First-principles data

| formula | symmetry | system | method | remark | ΔE_sub [eV] |
|---|---|---|---|---|---|
| NbReSi | No. 157 | silicon-site arsenic (6-fold site), 1 in 9 | DFT (PBEsol) | doubtful: it includes the strain energy of another functional's geometry | 1.23 |
| Hg3Zn3S4Se2 | No. 156 | selenium-site bromine (next to 4 Hg), 1 in 6 | DFT-LDA | doubtful: it includes the strain energy of another functional's geometry | -0.04 |
| PdNiSi2 | No. 11 | palladium-site indium, 1 in 8 | DFT (PBE) | - | 2.94 |
| SiCO4 | C2221 | B substituting for C, 1 in 4 | vdW-DF-cx | doubtful: it includes the strain energy of another functional's geometry | -2.11 |
| ordered Sn0.125Ge0.875 | No. 25 | tin-site arsenic, 1 in 4 | MACE-MPA-0 (machine-learned potential) | - | -0.06 |
| ordered Sn0.4Si0.6C | No. 156 | carbon-site boron (site 5 of 5), 1 in 15 | DFT (PBE) | - | 1.22 |
| MgZnAl4O8 | No. 1 | aluminum-site indium (site 4 of 4), 1 in 8 | DFT (PBE) | - | 3.14 |
| ordered Sn0.5Ge2.5N4 | No. 166 | nitrogen-site sulfur (next to 4 Ge), 1 in 16 | DFT (PBE) | - | 1.24 |
| tetragonal strontium carbide | - | strontium-site yttrium, 1 in 8 | r²SCAN+rVV10 | - | -0.27 |
| C15 HfV2 | No. 227 | vanadium-site titanium, 1 in 16 | DFT (r2SCAN) | - | 0.29 |
| HfOs2 | P63/mmc | Ta substituting for Hf, 1 in 12 | DFT (r2SCAN) | - | 0.99 |
| ordered W0.75Mo0.25Se2 | No. 25 | selenium-site chlorine (site 3 of 4), 1 in 16 | DFT (PBE) | doubtful: it includes the strain energy of another functional's geometry | 1.17 |
| VMoN2 | No. 187 | molybdenum-site antimony, 1 in 8 | MACE-MPA-0 (machine-learned potential) | - | 5.06 |
| Si4C3Ge | P-43m | P substituting for Si, 1 in 32 | DFT (PBEsol) | doubtful: it includes the strain energy of another functional's geometry | 0.30 |
| In3Ga3PAs5 | No. 146 | indium-site lead (site 3 of 3), 1 in 12 | DFT (r2SCAN) | doubtful: it includes the strain energy of another functional's geometry | 1.47 |
| ZnAl2SiO6 | No. 164 | silicon-site niobium, 1 in 4 | PBE+D3(BJ) | doubtful | 0.12 |
| TiTaC2 | No. 166 | tantalum-site vanadium, 1 in 8 | MACE-MPA-0 (machine-learned potential) | - | 0.32 |
| zeta′-Au5Sn | - | tin-site antimony, 1 in 4 | DFT (PBE) | doubtful: it includes the strain energy of another functional's geometry | 0.39 |
| PtNi3Al4 | C2/m | Pb substituting for Pt, 1 in 4 | DFT (PBEsol) | doubtful | 4.61 |
| ordered Si0.5Ge0.25Sn0.25 | No. 156 | silicon-site boron (next to 1 Si and 3 Sn), 1 in 18 | PET-OMat-S (machine-learned potential) | - | 0.45 |
| ordered W0.25Mo0.75Se2 | No. 25 | molybdenum-site niobium (site 1 of 3), 1 in 6 | DFT (r2SCAN) | doubtful: it includes the strain energy of another functional's geometry | -0.57 |
| rhombohedral antimony | - | substitutional lead, 1 in 32 | TPSS | doubtful: it includes the strain energy of another functional's geometry | 0.14 |
| KIF4 (potassium tetrafluoroiodate) | No. 69 | iodine-site sulfur, 1 in 4 | DFT (r2SCAN) | - | 0.95 |
| NiCo2S4 (nickel cobalt sulfide) | No. 141 | cobalt-site lead, 1 in 8 | DFT-LDA | doubtful: it includes the strain energy of another functional's geometry | 3.10 |
| ordered LiCl0.5Br0.5 | No. 123 | lithium-site calcium (next to 2 Br and 4 Cl), 1 in 16 | SevenNet-0 (machine-learned potential) | - | -1.37 |
| antifluorite diberyllium boride | - | beryllium-site nickel, 1 in 32 | DFT (PBEsol) | doubtful: it includes the strain energy of another functional's geometry | -0.44 |
| ordered Ga0.5Al0.5N | No. 160 | aluminum-site magnesium, 1 in 7 | DFT (PBEsol) | - | 3.14 |
| InGa3Te4 | P3m1 | Pb substituting for In, 1 in 4 | optB88-vdW | doubtful: it includes the strain energy of another functional's geometry | 0.87 |
| Hf2CSn MAX phase | P63/mmc | B substituting for C, 1 in 8 | MACE-MPA-0 (machine-learned potential) | - | 1.07 |
| WMoS2Te2 | P3m1 | P substituting for Te (next to 3 W), 1 in 8 | r²SCAN+rVV10 | doubtful: it includes the strain energy of another functional's geometry | 0.08 |
| NbWSe3Te | Pm | Sb substituting for Te (next to 3 W), 1 in 4 | PBE+D3(BJ) | - | 1.20 |
| rocksalt titanium nitride | No. 225 | nitrogen-site carbon, 1 in 16 | SevenNet-l3i5 (machine-learned potential) | - | 1.70 |